GaO₆RhSr₃ (R3̄c) was studied in r2SCAN, where its rms displacement along one axis at 298 K (Sr) equals 0.075 Å, its rms displacement along one axis at 298 K (Ga) equals 0.068 Å, its rms displacement along one axis at 298 K (Rh) equals 0.055 Å and its rms displacement along one axis at 298 K (O) equals 0.087 Å.